{"formula": "Ho(CH3ON)2(HCO2)3", "sg": "#5", "xc": "r2SCAN shifted to the HSE06 gap", "principal refractive index at 589 nm (24° from a)": 1.59, "n (λ = 589 nm, E at 43° to c)": 1.64, "refractive index n along [010] at λ = 589 nm": 1.64}